DFT results

vdW-DF-cx run on LiInP2Se6 (space group C2) finished: heat of formation = -0.41 eV atom⁻¹
DFT (PBE) run on Sc2Ir5GaB2 (space group P4/mbm) finished: magnetization M = 0.00 Bohr magnetons per atom